Calculated properties

Q: What does rev-vdW-DF2 give for ScInS3 (Cmc21)?
A: The volume is 23.3 Å³ per atom.

Task: estimate the WC result for NbNiGe (Pnma).
Answer: density of states within about 0.4 eV of the Fermi level 0.624 states/eV per atom